Computed values

When LaMnSi2 (Cmcm) is calculated with r2SCAN, the work of adhesion at the interface with Al(001) calculated with the r2SCAN functional is 2.33 J/m^2.
When VCrSi4 (P2) is calculated with r2SCAN, the work of adhesion at the interface with Al(001) calculated with the r2SCAN functional is 2.05 J/m^2 and the ratio of work of adhesion to work of cohesion for the interface with Al(001) (DFT-r2SCAN) is 0.957.